{"formula": "Ge12Sb", "sg": "C2/m", "xc": "r²SCAN+rVV10", "net magnetization [μB per atom]": 0.00}
{"formula": "sperrylite (PtAs2)", "xc": "r²SCAN+rVV10", "net magnetization [μB per atom]": 0.00}